First-principles data

compound; symmetry; system; theory; result; measured
NiAs-type MgTe; -; As replacing Te (AsTe), site fraction 1/24; PET-OMAD-S+D3(BJ) (machine-learned potential); substitution energy 1.24 eV; -
As; P-3m1; sheet, 2 layers; r²SCAN+D3(BJ); calculated band gap 1.19 eV; bulk As (grey amorphous): band gap 1.2 eV (300 K)